Computed values

## KLaTi₂O₆(1 0 0) [I4̄2m, no. 121], 5.5 Å film
PBEsol results
valence band maximum below the vacuum level: 5.15 eV

## TiGaCl₆ [R3, no. 146], atomically thin sheet, 1 layer
LDA results
valence band maximum below the vacuum level: 5.61 eV

## Mo₂SeS₂Te, atomically thin sheet
PBEsol results
remark: doubtful
valence band maximum below the vacuum level: 5.09 eV

## AlIn₅TeSe₃S₂, atomically thin sheet
LDA results
remark: doubtful
valence band maximum below the vacuum level: 5.94 eV

## chalcopyrite lithium indium telluride(1 1 0) [I4̄2d, no. 122], 13.8 Å film
PBEsol results
valence band maximum below the vacuum level: 5.62 eV

## cesium chloride (CsCl), (001)-oriented film, about 11 Å thick, with Ag for the outermost Cs
PBE results
valence band maximum below the vacuum level: 6.99 eV

## Zr₂IrAuSn₂(112̄0) [R3m, no. 160], 4.5 Å film
HSE06@PBE results
remark: doubtful: the step to a band edge, which was taken from another method's bands, may not hold here
valence band maximum below the vacuum level: 4.16 eV

## TiSiC₂(112̄0) [P3m1, no. 156], 9.7 Å film
HSE06 results
valence band maximum below the vacuum level: 4.63 eV